Computed values

With r2SCAN+rVV10, we obtain for a shorted capacitor of wurtzite Al0.67Sc0.33N (0001) on Pt(111) and under Ti(0001) (8 cation planes thick, ordered alloy with zigzag chains of the rarer cation, fcc Pt and hcp Ti strained to fit the film, single domain, polarized away from the top interface, at the interface that the polarization points toward) (remark: not checked against measurements; an electrode reconstructed; an interface reacted) a film–electrode spacing, measured from the outermost cations to the first electrode plane of 2.41 angstrom, a buckling of the interfacial electrode plane of 0.09 angstrom, an areal Bader charge density of the nearer half of the electrode of -5.37 e/nm², an average Bader charge of the film's outermost N atoms of -2.18 e and a signed distance from the film's outermost cation plane to its outermost nitrogen atom (outward positive) of -0.49 angstrom.

With r2SCAN+rVV10, we obtain for a shorted metal-ferroelectric-metal structure of Pca2_1 Hf0.5Zr0.5O2(001) with N-terminated TiN(111) as top and bottom electrodes (8 cation planes thick, ordered alloy, rock-salt TiN strained to fit the film, abrupt single-domain model, polarization counted from cubic fluorite, with 1 O removed for each outermost cation at its top interface, polarized toward the top interface, at the interface that the polarization points toward) (remark: not checked against measurements; an electrode reconstructed; the film reconstructed here) a film–electrode spacing, measured from the outermost cations to the first electrode plane of 1.35 angstrom, a buckling of the interfacial electrode plane of 0.24 angstrom and an areal Bader charge density of the nearer half of the electrode of -9.48 e/nm².